Calculated properties

With PBEsol, we obtain for TiMo2Ir (space group F-43m) a calculated band-gap energy of 0.0 eV.
Calculations on NbZrN (space group P4/nmm) (at the lattice parameters of NbMoN) with HSE12+SOC yield a calculated band-gap energy of 0.0 eV.
With DD-r2SCANH, we obtain for Be3Zn5S7Se (space group P3m1) a calculated band-gap energy of 3.8 eV.
Calculations on SiPb (space group Iba2) with HSE12s yield a calculated band-gap energy of 0.0 eV.
With GW (G0W0 from r2SCAN), we obtain for SnGe2Te6 (space group C2/c) a calculated band-gap energy of 1.2 eV.
Calculations on CdAlSbSe (space group R3m) with CAM-B3LYP yield a calculated band-gap energy of 3.7 eV.
With HSE06, we obtain for zinc oxide (ZnO) (space group P3m1) (biaxially strained by +2.4% in the (0001) plane) a calculated band-gap energy of 2.3 eV. Experimentally, unstrained ZnO (wurtzite, P63mc) has a band gap of 3.4 eV (300 K).
With HSE06, we obtain for KZn2BS3Cl2 (space group R32) a calculated band-gap energy of 4.3 eV.